LDA gives Heusler ScNi2In a near-Fermi-level density of states (DOS, window half-width ≈ 0.4 eV) of 0.680 states/eV per atom. PET-OMAD-S (machine-learned potential) predicts that a substitutional As impurity at the S site (next to 1 Cd and 3 Mg) in trigonal MgCd2S2Te (P3m1) (on 1 of 18 sublattice sites) has a substitution energy of 2.12 eV. TASK gives the (110) surface of HfNH (F-43m) (8.7 Å film) an ionization potential (IP) of 4.34 eV. HISS predicts that the (010) monoclinic KGeF2Cl surface (P21/m) (5.9 Å thin film) has an ionization potential (IP) of 7.11 eV. OFR2 predicts that hexagonal Zr3Ta3NiGe2 (P-62m) has a near-Fermi-level density of states (DOS, window half-width ≈ 0.4 eV) of 0.605 states/eV per atom. PBEsol gives tetragonal LaRh2SiP (I4mm) an average volume per atom of 16.7 Å³/atom. vdW-DF3-opt1 predicts that the (001) orthorhombic Nb2Pt3 surface (Immm) (21.2 Å thin film) has a work function Φ of 5.46 eV. r2SCAN+SOC gives a substitutional P impurity at the Te site (next to 3 Hg and 1 Mg) in monoclinic MgHg2STe2 (Cm) (on 1 of 12 sublattice sites) (remark: doubtful: it includes the strain energy of another functional's geometry) a substitution energy of 1.29 eV. PET-MAD-S 1.6 (machine-learned potential) predicts that a substitutional vanadium impurity at the Nb site in tetragonal Nb4BSi (P4/mcc) (on 1 of 16 sublattice sites) (remark: doubtful: the cells may differ in a second way, such as a distortion that only some of them made, so their differences needn't come from the stated change) has a substitution energy of -0.14 eV. r2SCAN+SOC gives a substitutional In impurity at the Nb site in a sheet of NbOBr2 (on 1 of 8 sublattice sites) an ionization potential (IP) of 5.77 eV. r²SCAN predicts that a substitutional Si impurity at the Al site in tetragonal SrGa3Al4 (P4/mmm) (on 1 of 16 sublattice sites) has a near-Fermi-level density of states (DOS, window half-width ≈ 0.4 eV) of 0.248 states/eV per atom. r²SCAN gives the (11-20) surface of MgSnO3 (R3c) (7.9 Å film) a surface energy of 1.79 J/m². PET-OMat-S (machine-learned potential) predicts that a neutral Al-on-P antisite in tetragonal In2Al2PSb3 (P-4m2) (32-atom supercell, referenced to the pure elements) has an energy of formation of 1.84 eV. r²SCAN gives a substitutional Au impurity at the Ag site in tetragonal Pd2AgSe4 (I41/amd) (on 1 of 4 sublattice sites) a substitution energy of 0.16 eV. r²SCAN predicts that the (001) tetragonal Sr5Se4Te surface (I4/m) (6.3 Å thin film) has a calculated E_gap of 2.87 eV. r²SCAN predicts that the (100) surface of CoAu8 (I4/mmm) (8.7 Å film) (remark: not the ground state) has a ⟨d_NN⟩ of 2.776 Å, a slab thickness between the outermost nuclei of 7.190 Å and a minimum interatomic distance of 2.714 Å. PBEsol+D3(BJ) gives the (010) orthorhombic Ag2Se surface (Pnma) (7.2 Å thin film) a work function Φ of 4.84 eV. PBEsol predicts that a substitutional Zn impurity at the Ti site in Ti2AlC MAX phase (on 1 of 16 sublattice sites) has a substitution energy of 3.24 eV. HSE06 gives the (100) tetragonal IrRhNi2 surface (I-4m2) (5.4 Å thin film) a calculated E_gap of 0.00 eV. r2SCAN+D3(BJ)-ATM predicts that a substitutional S impurity at the As site in orthorhombic In3Al3P2As4 (C222) (x_S = 6.25%) has a calculated max. energy gap near E_F of 1.575 eV and a calculated energy separation between the highest filled and lowest empty states of 0.000 eV. r2SCAN+rVV10 predicts that the (10-11) surface of Co2Ni3 (R-3m) (8.4 Å film) (remark: doubtful: it includes the strain energy of another functional's geometry) has a surface energy of 2.94 J/m². PBEsol predicts that a neutral H interstitial defect in rhombohedral SrPdF6 (R-3) (32-atom supercell, referenced to the pure elements) has an energy of formation of -0.81 eV. SG4 predicts that the (110) tetragonal Hf5Fe4Zn surface (P4/mmm) (8.8 Å thin film) has a near-Fermi-level density of states (DOS, window half-width ≈ 0.2 eV) of 0.921 states/eV per atom. r²SCAN predicts that orthorhombic Sr5In3 (Fmmm) has a near-Fermi-level density of states (DOS, window half-width ≈ 0.4 eV) of 0.976 states/eV per atom. r²SCAN predicts that orthorhombic LaZn2Ga2 (Fmmm) has a unit-cell parameter a of 6.074 Å, a unit cell dimension b of 6.080 Å, a c-axis lattice parameter of 10.57 Å, a theoretical density of 6.963 g cm⁻³, a ⟨d_NN⟩ of 2.666 Å and an average bond length from La to its 16 closest atoms of 3.341 Å. LDA predicts that a neutral Ni vacancy (next to 7 Fe, 4 Ni and 1 Si) in monoclinic Fe5Ni6Si (C2/m) (24-atom supercell, referenced to the pure elements) (remark: doubtful: it includes the strain energy of another functional's geometry) has an energy of formation of 2.23 eV. SevenNet-l3i5+D3(BJ) (machine-learned potential) predicts that rhombohedral LaSc2AlO6 (R3) has a formation enthalpy of -3.43 eV/atom. N12 gives the (010) orthorhombic Zr4Co surface (Ibam) (6.3 Å thin film) a near-Fermi-level density of states (DOS, window half-width ≈ 0.2 eV) of 1.571 states/eV per atom. In experiments on HfO2 (phase not stated), the electron affinity is 2.5 eV. r²SCAN predicts that the (001) orthorhombic HfO2 surface (Pbcn) (10.4 Å thin film) has an EA of 2.69 eV. r²SCAN predicts that the (100) tetragonal In3BiTe4 surface (I4/mmm) (15.6 Å thin film) has a near-Fermi-level density of states (DOS, window half-width ≈ 0.2 eV) of 0.514 states/eV per atom. r²SCAN predicts that the (11-20) rhombohedral CuAlSe2 surface (R3m) (11.9 Å thin film) has an EA of 4.14 eV. r²SCAN predicts that Fe3Ga2Si4 (Cmcm) has a unit-cell parameter a of 3.599 Å, a unit cell dimension b of 12.18 Å, a c-axis lattice parameter of 10.07 Å, a theoretical density of 6.311 g cm⁻³, a ⟨d_NN⟩ of 2.359 Å and an average bond length from Si to its 7 closest atoms of 2.422 Å.